Within RPBE, a 3-atom Rh cluster on bare RuAl(110) (unreacted with the surface) (remark: the same calculation in r2SCAN+rVV10 missed its lab check; the heaped form may be barely stable, or a saddle) is found to have an energy of the heaped or upright form less the flat-lying form of 2.04 eV.

interstitial H near the interface of SiO2 on the polar faces of 4H-SiC (model 3) (5.0 Å into the 4H-SiC from interface 1, the Si face, (0001), of 4H-SiC against SiO2, bonded to 1 C + 1 Si at charge +1, bonded to 4 Si at charge -1) was studied in TASK (remark: one site in one model; its depth differs with its charge; the same calculation in HSE06 missed its lab check), where its effective correlation energy U for defect charge q = 0 equals -1.76 eV.